Computed values

* zinc blende MgO (110), 16.3 Å thick film: MS2 electron affinity χ 2.4 eV; vs experiment: MgO (Fm-3m): electron affinity 1 eV
* wurtzite CdSe (P63mc), (10-10) surface, 15.2 Å film: r2SCAN electron affinity χ 4.5 eV; vs experiment: CdSe (wurtzite, P63mc): electron affinity 4.95 eV (300 K)
* GeO2, (001) thin film, ~9 Å thick, outermost O replaced by S: PBE electron affinity χ 5.4 eV
* MoSSe, atomically thin sheet: revTPSS (remark: doubtful) electron affinity χ 3.6 eV